Computed values

Crystal & Space group & Case & Method & Result \\
\hline
(111) fluorite-type nickel disilicide surface & - & - & BEEF-vdW, on RPBE's structures & E$_{ads}$(H) from BEEF-vdW -0.18 eV; BEEF-vdW adsorption energy of CO -0.08 eV; ΔΔE_ads(H − CO) from DFT with BEEF-vdW -0.10 eV \\
(110) cubic AlHfAu$_2$ surface & Fm$\bar{3}$m & - & BEEF-vdW, on RPBE's structures & E$_{ads}$(H) from BEEF-vdW -0.20 eV; BEEF-vdW adsorption energy of CO -1.54 eV; ΔΔE_ads(H − CO) from DFT with BEEF-vdW 1.33 eV \\
(001) tetragonal Cr$_2$V$_3$ surface & I4/mmm & - & BEEF-vdW, on RPBE's structures & E$_{ads}$(H) from BEEF-vdW -0.63 eV \\
HfTiN2 & P4/mmm & (110) surface & BEEF-vdW, on RPBE's structures & E$_{ads}$(H) from BEEF-vdW -0.26 eV \\
(131) monoclinic Zr$_5$HfC$_5$ surface & Cm & slab: large & BEEF-vdW, on RPBE's structures & E$_{ads}$(H) from BEEF-vdW -0.99 eV \\
(112) monoclinic Pd$_7$Ho$_3$Si$_4$ surface & C2/m & - & BEEF-vdW, on RPBE's structures & E$_{ads}$(H) from BEEF-vdW -0.24 eV; E$_{ads}$(O) from BEEF-vdW -1.32 eV; ΔE_H* − ΔE_O* from BEEF-vdW 1.08 eV \\
Mg2HfIn3 & Cmmm & (010) surface & BEEF-vdW, on RPBE's structures & E$_{ads}$(H) from BEEF-vdW 0.06 eV \\
(010) orthorhombic Hf$_3$CSb surface & Cmcm & - & BEEF-vdW, on RPBE's structures & E$_{ads}$(H) from BEEF-vdW -0.92 eV \\
(021) orthorhombic NiTi$_4$Si$_4$ surface & Pnma & slab: large & BEEF-vdW, on RPBE's structures & E$_{ads}$(H) from BEEF-vdW -0.58 eV; BEEF-vdW adsorption energy of OH -2.07 eV; ΔΔE_ads(H − OH) from DFT with BEEF-vdW 1.48 eV \\
(100) spinel Rh$_2$CuS$_4$ surface & - & - & BEEF-vdW, on RPBE's structures & E$_{ads}$(H) from BEEF-vdW -0.38 eV; E$_{ads}$(S) from BEEF-vdW 0.03 eV; ΔE_H* − ΔE_S* from BEEF-vdW -0.41 eV \\
(010) orthorhombic Pd$_3$DyCa$_2$ surface & Cmmm & - & BEEF-vdW, on RPBE's structures & E$_{ads}$(H) from BEEF-vdW -0.30 eV; E$_{ads}$(S) from BEEF-vdW -2.37 eV; ΔE_H* − ΔE_S* from BEEF-vdW 2.07 eV \\
(110) half-Heusler BiCuMg surface & F$\bar{4}$3m & - & BEEF-vdW, on RPBE's structures & E$_{ads}$(H) from BEEF-vdW -0.01 eV; BEEF-vdW adsorption energy of CH$_3$ 0.71 eV; ΔΔE_ads(H − CH$_3$) from DFT with BEEF-vdW -0.72 eV \\